Simulation summary

At the rev-vdW-DF2 level, the band of the antisymmetric Si-O stretch of OH bonded to Si (mixed with the bend of OH bonded to Si; motion of the slab's own bonds; one mode per cell) at the reacting site after the step O-H* + SiMe3Cl → O-SiMe3* + HCl on OH-terminated amorphous SiO₂ (4.1 OH nm⁻²) (1.5 nm² cell) (remark: one small patch, and a learned potential made the glass; the product may have lower forms) shows an average interatomic distance in the bonds that stretch of 1.618 angstrom. At the rev-vdW-DF2 level, the band of the Ge-H stretch of GeH bonded to three Ge (one mode per cell) at the reacting site before the step GeH3(g) + H* → GeH4(g) (at a surface Ge atom) on hydrogen-terminated Ge(111) surface (1.2 nm² cell) shows an average interatomic distance in the bonds that stretch of 1.560 angstrom. According to PBEsol, the band of the antisymmetric C-H stretch of CH3 bonded to Si (6 modes per cell) at the reacting site after the step Si-H* + SiMe3Cl → Si-SiMe3* + HCl on Si(100)-(2×1), with one H on each dimer atom (1.2 nm² cell) (remark: the product may have lower forms) has an average interatomic distance in the bonds that stretch of 1.104 angstrom. According to PBEsol, the band of the O-H stretch of OH bonded to two Al (the higher in wavenumber of 2 such; 7 modes per cell) on hydroxyl-terminated α-Al₂O₃(0001) (15.3 μ-OH/nm²) (1.4 nm² cell) has an average interatomic distance in the bonds that stretch of 0.968 angstrom. At the rev-vdW-DF2 level, the band of the C-H stretch of CH3 bonded to N (the 5th highest in wavenumber of 5 such; one mode per cell) at the reacting site after the step Hf(NMe2)4 → Hf(NMe2)3* + NMe2* on uncovered (0001) face of ruthenium (1.0 nm² cell) (remark: the product may have lower forms) shows an average interatomic distance in the bonds that stretch of 1.121 angstrom. At the rev-vdW-DF2 level, the band of the symmetric N-H stretch of weakly hydrogen-bonded NH2 bonded to Si (3 modes per cell) at the reacting site after the step N-H* + SiMe3(NMe2) → N-SiMe2(NMe2)* + CH4 on (0001) surface of β-Si₃N₄ bearing 6.0 NH₂ and 6.0 NH per square nanometer (1.5 nm² cell) (remark: the product may have lower forms) shows an average interatomic distance in the bonds that stretch of 1.022 angstrom. At the PBEsol level, the band of the C-O stretch of CO bonded to Mo (the higher in wavenumber of 2 such; one mode per cell) at the reacting site after the step Mo(CO)6 → Mo(CO)5* + CO on hydroxylated (1̄11) surface of monoclinic HfO₂ with 2.3 terminal OH/nm² and 2.3 bridging OH/nm² (1.3 nm² cell) (remark: the product may have lower forms) shows an average interatomic distance in the bonds that stretch of 1.153 angstrom. At the rev-vdW-DF2 level, the band of the Si-H stretch of SiH bonded to two Ge and Si (one mode per cell) at the reacting site after the step SiH2Cl2(g) → SiHCl2* + H* (at the two atoms of one dimer (bare Si and bare Si)) on clean Si0.5Ge0.5(001)-2×1 (2.5 nm² cell) (remark: the product may have lower forms) shows an average interatomic distance in the bonds that stretch of 1.506 angstrom. According to r2SCAN+rVV10, the band of the symmetric N-H stretch of NH2 bonded to Al (one mode per cell) at the reacting site after the step N-H* + Hf(NEtMe)4 → N-Hf(NEtMe)3* + HNEtMe on (101̄0) surface of AlN with one NH₂ group bonded to each outermost aluminum and one hydrogen atom to each outermost nitrogen (0.9 nm² cell) (remark: the product may have lower forms) has an average interatomic distance in the bonds that stretch of 1.013 angstrom. According to PBEsol, the band of the Si-Ge stretch of GeH3 bonded to Si (mixed with the motion of the slab's own bonds; 2 modes per cell) at the reacting site after the step Ge2H6(g) → GeH3* + GeH3* (at the two atoms of one dimer (bare Si and bare Si)) on otherwise H-terminated Si₀.₂₅Ge₀.₇₅(001)-(2×1) (2.5 nm² cell) (remark: the product may have lower forms) has an average interatomic distance in the bonds that stretch of 2.374 angstrom.